| compound | case | theory | remark | result |
|---|---|---|---|---|
| otherwise H-covered Si(001)-2×1 | reaction SiH2Cl2(g) → SiH2Cl* + Cl* (dissociative adsorption; SiH2Cl goes to the As atom and Cl to the Si atom) at the two atoms of one dimer (bare Si and bare As), 2.36 nm² cell | transition-state theory on r²SCAN+rVV10 | this method missed its lab check on barriers; a barrierless path may exist; a lower path may exist | log10 of the rate of crossing the barrier in s⁻¹ (from the gas at 1 Torr, per free site, 400 °C) -2.0; log10 of the rate of crossing the barrier in s⁻¹ (from the gas at 1 Torr, per free site, 600 °C) -1.2; log10 of the rate of crossing the barrier in s⁻¹ (from the gas at 1 Torr, per free site, 800 °C) -0.6; log10 of the rate of crossing the barrier in s⁻¹ (from the gas at 1 Torr, per free site, 1000 °C) -0.2; log10 of the rate constant of crossing the barrier in s⁻¹ (from the adsorbed state, 400 °C) 7.0; log10 of the rate constant of crossing the barrier in s⁻¹ (from the adsorbed state, 600 °C) 8.1 |
| Cl-terminated (1̄11) surface of monoclinic HfO₂ with 9.2 Cl atoms per nm² | ligand transfer Cl* + Hhfac → hfac* + HCl, which hands hfac to a top Hf atom (originally bonded to 4 O and 3 Cl), lateral cell area of 1.31 nm² | transition-state theory on RPBE//r²SCAN+rVV10 | r2SCAN+rVV10 missed its lab check on barriers; a lower path may exist; includes the strain of a crowded layer; the saddle may be that of another motion | log10 of the rate of crossing the barrier in s⁻¹ (from the gas at 1 Torr, per free site, 150 °C) -25.3; log10 of the rate of crossing the barrier in s⁻¹ (from the gas at 1 Torr, per free site, 250 °C) -20.5; log10 of the rate of crossing the barrier in s⁻¹ (from the gas at 1 Torr, per free site, 350 °C) -17.2 |
| a-SiO₂ surface at a coverage of 4.1 F nm⁻² | etch step (*O)2SiF2 + COF2(g) → (*O)SiF3 + *OCOF (COF2 breaking the Si-O back bond), 1.45 nm² slab cell, reaction at the Si with starting bonds of 1.56 and 1.58 Å to F and 1.60 and 1.61 Å to O, of which the 1.61 Å one is cleaved | transition-state theory on HSE06-D3(BJ)//r²SCAN+rVV10 with a CCSD(T) cluster correction | r2SCAN+rVV10 missed its lab check on barriers; one patch of a glass that a learned potential made; one site of one small amorphous model; the surface is metastable, as it has a lower form | log10 of the rate of crossing the barrier in s⁻¹ (from the gas at 1 Torr, per free site, 25 °C) -29.3; log10 of the rate of crossing the barrier in s⁻¹ (from the gas at 1 Torr, per free site, 250 °C) -16.5; log10 of the rate of crossing the barrier in s⁻¹ (from the gas at 1 Torr, per free site, 600 °C) -9.4; log10 of the rate constant of crossing the barrier in s⁻¹ (from the adsorbed state, 25 °C) -23.2; log10 of the rate constant of crossing the barrier in s⁻¹ (from the adsorbed state, 250 °C) -8.6; log10 of the rate constant of crossing the barrier in s⁻¹ (from the adsorbed state, 600 °C) -0.9 |
| H/Si(001)-(2×1), H-covered everywhere but the reaction site | reaction Ge2H6(g) → Ge2H5* + H* (dissociative adsorption) at the two atoms of one dimer (bare Si and bare Si), 2.36 nm² slab cell | transition-state theory on HSE06-D3(BJ)//r²SCAN+rVV10 with a ωB97M-V cluster correction | r2SCAN+rVV10 missed its lab check on barriers | log10 of the rate of crossing the barrier in s⁻¹ (from the gas at 1 Torr, per free site, 400 °C) 2.8; log10 of the rate of crossing the barrier in s⁻¹ (from the gas at 1 Torr, per free site, 600 °C) 2.5; log10 of the rate of crossing the barrier in s⁻¹ (from the gas at 1 Torr, per free site, 800 °C) 2.4; log10 of the rate of crossing the barrier in s⁻¹ (from the gas at 1 Torr, per free site, 1000 °C) 2.3; log10 of the rate constant of crossing the barrier in s⁻¹ (from the adsorbed state, 400 °C) 9.8; log10 of the rate constant of crossing the barrier in s⁻¹ (from the adsorbed state, 600 °C) 10.4 |
| 2×1 reconstruction of the clean Si(001) surface | reaction SiH2Cl2(g) → SiHCl2* + H* (dissociative adsorption; SiHCl2 goes to the C atom and H to the Si atom) at the two atoms of one dimer (bare Si and bare C), 2.36 nm² slab cell | transition-state theory on RPBE//r²SCAN+rVV10 | r2SCAN+rVV10 missed its lab check on barriers | log10 of the rate of crossing the barrier in s⁻¹ (from the gas at 1 Torr, per free site, 400 °C) -2.1; log10 of the rate of crossing the barrier in s⁻¹ (from the gas at 1 Torr, per free site, 600 °C) -1.3; log10 of the rate of crossing the barrier in s⁻¹ (from the gas at 1 Torr, per free site, 800 °C) -0.7; log10 of the rate of crossing the barrier in s⁻¹ (from the gas at 1 Torr, per free site, 1000 °C) -0.3 |
| H/Si(001)-(2×1), H-covered everywhere but the reaction site | reaction SiH3Cl(g) → SiH3* + Cl* (dissociative adsorption) at the two atoms of one dimer (bare Ge and bare Ge), 2.36 nm² slab cell | transition-state theory on ωB97M-V//r²SCAN+rVV10 | r2SCAN+rVV10 missed its lab check on barriers | log10 of the rate of crossing the barrier in s⁻¹ (from the gas at 1 Torr, per free site, 400 °C) 1.5; log10 of the rate of crossing the barrier in s⁻¹ (from the gas at 1 Torr, per free site, 600 °C) 1.7; log10 of the rate of crossing the barrier in s⁻¹ (from the gas at 1 Torr, per free site, 800 °C) 1.8; log10 of the rate of crossing the barrier in s⁻¹ (from the gas at 1 Torr, per free site, 1000 °C) 2.0; log10 of the rate constant of crossing the barrier in s⁻¹ (from the adsorbed state, 400 °C) 8.1; log10 of the rate constant of crossing the barrier in s⁻¹ (from the adsorbed state, 600 °C) 8.9 |
| adsorbate-free GaAs(001)-β2(2×4) | reaction AsH3(g) → AsH2* + H* (dissociative adsorption; AsH2 goes to the Ga atom and H to the As atom) at a threefold atom at the trench's edge and the dimer atom that it bears (bare Ga and bare As), 2.55 nm² slab cell | transition-state theory on r²SCAN+rVV10 | this method missed its lab check on barriers | log10 of the rate of crossing the barrier in s⁻¹ (from the gas at 1 Torr, per free site, 400 °C) -0.4; log10 of the rate of crossing the barrier in s⁻¹ (from the gas at 1 Torr, per free site, 550 °C) 0.2; log10 of the rate of crossing the barrier in s⁻¹ (from the gas at 1 Torr, per free site, 700 °C) 0.6; log10 of the rate constant of crossing the barrier in s⁻¹ (from the adsorbed state, 400 °C) 5.0; log10 of the rate constant of crossing the barrier in s⁻¹ (from the adsorbed state, 550 °C) 6.4; log10 of the rate constant of crossing the barrier in s⁻¹ (from the adsorbed state, 700 °C) 7.3 |
| α-AlF3(01-12) with one added AlF3 unit | ligand transfer F* + SiCl(CH3)3 → Cl* + SiF(CH3)3, which hands Cl to the added Al atom (originally bonded to 5 F), 1.92 nm² cell | transition-state theory on rev-vdW-DF2//r²SCAN+rVV10 | r2SCAN+rVV10 missed its lab check on barriers; the barrier may be largely the molecule's release from another site | log10 of the rate of crossing the barrier in s⁻¹ (from the gas at 1 Torr, per free site, 150 °C) -9.1; log10 of the rate of crossing the barrier in s⁻¹ (from the gas at 1 Torr, per free site, 250 °C) -7.2; log10 of the rate of crossing the barrier in s⁻¹ (from the gas at 1 Torr, per free site, 350 °C) -5.9; log10 of the rate constant of crossing the barrier in s⁻¹ (from the adsorbed state, 150 °C) -7.4; log10 of the rate constant of crossing the barrier in s⁻¹ (from the adsorbed state, 250 °C) -3.5; log10 of the rate constant of crossing the barrier in s⁻¹ (from the adsorbed state, 350 °C) -0.9 |